## NbCsRb2O4 [I-42m], [001], [100] shear strain component = +1.5%
PBEsol results
calculated Eg^dir: 3.482 eV

## Ga6InAs7 [R3m]
r²SCAN results
mean atomic volume: 23.6 Å^3/atom

## YCu2AlGa [I4mm], at 15 GPa
r²SCAN results
mean atomic volume: 15.2 Å^3/atom

## ordered Hf0.25Zr0.5Ti0.25S2 [C222]
MS1 results
mean atomic volume: 23.7 Å^3/atom